When Si2Te3 (P1) is calculated with PBEsol, the E_form is 0.1 eV atom⁻¹. As measured, Si2Te3 (P-31c) has a formation enthalpy of -18.6 kcal/mol (298 K).